DFT results

Crystal & Symmetry & Case & Theory & Remark & Result \\
\hline
Bi2TiO5 & Cmc21 & - & PBEsol & without LO-TO splitting & highest optical phonon frequency at Γ 834 cm-1 \\
Al$_2$GaN$_3$ & I$\bar{4}$m2, #119 & biaxially strained by -3% in the (001) plane & PBEsol & - & frequency of the lowest Γ-point optical mode (negative values denote imaginary frequencies) 201.9 cm-1; orientation-averaged phonon thermal conductivity at 300 K 141.7 W/m·K; κ$_{ph}$(300 K) perpendicular to the c axis 167.8 W/m·K; average lattice thermal conductivity of the isotopically pure crystal at 300 K 149.4 W/m·K \\
Zn$_2$SrO$_3$ & Immm, #71 & biaxially strained by -3% in the (001) plane & MS1 & - & total energy per atom referenced to zero strain 12.74 meV per atom; mean in-plane stress σ$_∥$ (positive = tensile) -5.916 GPa \\
Al$_2$Ag$_2$SO$_3$ & Pc, #7 & - & r2SCAN & - & atomic volume 14.6 Å^3/atom \\